Calculated properties

With r²SCAN+rVV10, we obtain for a surface Hf atom (bonded to 5 O, and to O and F of the adsorbate; 1.2 Å below the adsorbate-free surface's top heavy atom) beside reacted hexafluoroacetylacetone (enol) (split into C5HF6O2 (on Hf and O) and H (on O)) on clean monoclinic HfO<sub>2</sub>(001) surface (adsorbed at an areal density of 0.95/nm²) (remark: the surface is metastable, as it has a lower form; other products may be lower) a smallest bond length d(Hf–O) of 1.99 angstrom, a d<sub>max</sub>(Hf–O) of 2.23 angstrom, a length of the Hf-O bond to the adsorbed species of 2.09 angstrom and a length of the Hf-F bond to the adsorbed species of 2.43 angstrom.